{"formula": "tetragonal ordered KMgSb0.5P0.5", "sg": "P4mm, no. 99", "case": "m/n superlattice, m = 1, n = 1", "xc": "r2SCAN+rVV10", "cell volume per atom [Å³/atom]": 28}
{"formula": "HgGa4P4Te", "sg": "R3m", "xc": "DFT (r2SCAN)", "heat of formation [eV/atom]": -0.4}
{"formula": "MgSn2", "sg": "P-62m", "xc": "hybrid DFT (HSE06)", "remark": "doubtful", "near-Fermi-level density of states (DOS, window half-width ≈ 0.2 eV) [states/eV per atom]": 0.515}
{"formula": "trigonal ordered YIn1.5Ga1.5As4", "sg": "P3m1, no. 156", "xc": "DFT (r2SCAN)", "calculated E_g^dir [eV]": 0.234}